Computed values

Task: estimate the HSE06 hybrid DFT result for Pd3SnP16F48 (space group #160).
Answer: computed lowest direct bandgap 1.64 eV and computed band gap with SOC 1.43 eV